Simulation summary

Compound; Space group; Theory; Formation energy [eV/atom]
monoclinic Co2Cu4Al5In3; C2; PET-OMat-S (machine-learned potential); -0.14